Task: estimate the MACE-MPA-0 (machine-learned potential) result for NbP2 [P-1].
Answer: mean atomic volume 15.9 Å³/atom

Task: estimate the GGA-PBEsol result for Ga$_2$STe$_2$ [Imm2].
Answer: mean atomic volume 27.9 Å³/atom